First-principles data

monoclinic SiBr<sub>2</sub>F<sub>10</sub> [P2<sub>1</sub>/c] / r²SCAN+rVV10 / effective mass of electrons 2.60 m_e
orthorhombic holmium(III) selenide [Fddd] / r²SCAN+rVV10 / effective mass of electrons 0.38 m_e